DFT results

Q: What does HSE06 give for LiSb$_{3}$O$_{8}$ (C2/m)?
A: The calculated band gap is 2.0 eV.

Q: What does HSE06 give for Ga$_{2}$Al$_{3}$BAs$_{6}$ (Cm)?
A: The calculated band gap is 1.3 eV.

Q: What does HSE06 give for ZrTe (P-6m2) (+1.5% uniaxial strain along [1-100])?
A: The calculated band gap is 0.0 eV.

In experiments on In0.5Al0.5P (alloy, F-43m), the smallest direct gap is 2.61 eV (film, 6e+17 carriers per cm³, p-type cladding layer in laser structure, photoreflectance).
Q: What does HSE06@PBE give for ordered In$_{0.5}$Al$_{0.5}$P (P$\bar{4}$m2) (+3% axial strain in the [001] direction)?
A: The calculated band gap is 2.1 eV.

Q: What does r2SCAN give for ordered BaIn$_{2.5}$Al$_{1.5}$ (P$\bar{4}$m2) (at 1.5 GPa)?
A: The calculated band gap is 0.0 eV.

Task: estimate the r2SCAN result for VCo (Pm$\bar{3}$m) (-1.5% axial strain in the [111] direction).
Answer: calculated band gap 0.0 eV

Q: What does LAK give for SrTlAlSe$_{4}$ (P4/nbm)?
A: The calculated band gap is 1.0 eV.

Task: estimate the PBEsol result for W$_{5}$Al$_{2}$CN$_{2}$ (R$\bar{3}$m).
Answer: calculated band gap 0.0 eV